* GaN (P63mc) at a doping level of 1.2×10²¹ cm⁻³ (2.78% substitution of N by Cl), periodically repeated neutral dopants, lattice constants fixed at the undoped r2SCAN values, no SOC: DFT (r2SCAN) (remark: not checked against measurements) electron–dopant coupling strength (RMS matrix element × cell volume, Δk = 0.61 Å⁻¹, 1.21 eV from the CB edge) 80 eV Å³